Computed values

r2SCAN gives the tetragonal Fe3B2(100) surface in P4/mbm (outermost layer half a layer of Fe, subsurface B) an E_surf of 3.07 J/m².

r2SCAN+rVV10 with HSE06 band edges predicts that the phosphorus self-interstitial in orthorhombic Cs2RbInP2 in Ibam has an E(+2/+1) - E_VBM of 0.16 eV, an E_CBM - E(+2/+1) of 1.40 eV, an E(+1/0) - E_VBM of 0.38 eV, an E_CBM - E(+1/0) of 1.18 eV, an E(0/-1) - E_VBM of 1.26 eV and an E_CBM - E(0/-1) of 0.29 eV.

In the lab, Sn2S3 (Pnma) shows an electron affinity of 3.56 eV (single crystal, 300 K, XPS and IPES). r2SCAN+rVV10 predicts that the monoclinic Sn2S3(100) surface in P21/m (outermost layer S, subsurface SnS, from the bulk band edges) has an electron affinity of 4.73 eV.

r2SCAN with HSE06 band edges gives a vacancy on the carbon sublattice in orthorhombic Mg2C3 in Pnnm (site 4g at 0.21 0.88 0, in the growth that favours it most) a formation energy at the VBM for charge state +2 of -0.03 eV, a formation energy at the VBM for charge state +1 of 0.85 eV, a formation energy at the VBM for charge state 0 of 2.01 eV, a formation energy at the VBM for charge state -1 of 4.48 eV and a formation energy at the VBM for charge state -2 of 7.32 eV.

r2SCAN predicts that a random alloy of In1.792Al0.208O3 in R-3c has an enthalpy of formation of -1.95 eV atom⁻¹.

r2SCAN+rVV10 predicts that the orthorhombic C9H11ClCuN6(100) surface in Pmn21 (outermost layer CuC3N2H3Cl, subsurface H, from the bulk band edges) has an electron affinity of 4.51 eV.

r2SCAN gives the tetragonal Sm9Ga4(110) surface in I4/m (outermost layer half a layer of Ga, subsurface Sm) an electron work function of 3.22 eV.

r2SCAN gives the (001) surface of Y5Ru2 in C2/c (ending in Ru over Y) an isotropic surface stress f (tensile positive) of 0.8 N/m.

r2SCAN gives interstitial antimony (Sb(i)) diffusion in monoclinic InGaZnO4 in P2/m (ordered crystalline, q=+5) (remark: In r2SCAN a form with the displaced host atom further from the guest, or the host further rearranged, lies up to 0.8 eV below the lowest compact form; The lowest form's or the saddle's largest moves, in the smaller cell and then in HSE06, add up to over 0.8 Å, so HSE06's value is less sure) an energy barrier for migration along [0 1 0] of 2.21 eV, an upper limit of the migration energy within the (0 0 1) plane of 2.65 eV and an upper bound to the energy barrier for migration in three dimensions of 3.22 eV.

r2SCAN+rVV10 with HSE06 band edges predicts that orthorhombic Cs5Nb2S4Cl9 in Immm (remark: only lower bounds) has a Fermi-level limit for hole doping measured upward from the top of the valence band of -0.51 eV and an n-type doping limit (E_CBM − EF) of 1.22 eV.

PBE0 predicts that a germanium substitutional on yttrium paired with a calcium substitutional on yttrium in cubic Y2O3 (remark: the host may rearrange around Ca_Y(+1)) has a binding energy Eb ((Ca(Y)–Ge(Y))^•• formed from Ca(Y)^• + Ge(Y)^•, isolated defects minus complex) of 0.95 eV.

HSE06 predicts that a random solid solution of Cu2CdSiSe2S2 in Pmn21 has a theoretical bandgap energy of 1.92 eV.

r2SCAN+U gives the (011) surface of Ag2NiGaF7 in Imma (ending in Ag (out of AgNi2Ga) over 3 F, from the bulk band edges) an electron affinity of 4.41 eV.

r2SCAN predicts that the C15 ScIr2(110) surface in Fd-3m (outermost layer half a layer of Ir, subsurface ScIr) has a mean specific surface energy of 2.28 J/m² and a mean direction-averaged surface stress (tensile positive) of 2.2 N/m.

r2SCAN gives the (10-14) surface of SrPdCuAl in R3m (ending in Pd over SrAl) an electron work function of 3.32 eV.

r2SCAN with HSE06 band edges gives a cobalt substitutional on zinc in sphalerite ZnSe (in the growth that favours it most) (remark: further charges may be stable) a formation energy at the VBM for charge state 0 of 0.01 eV and a formation energy at the VBM for charge state -1 of 2.23 eV.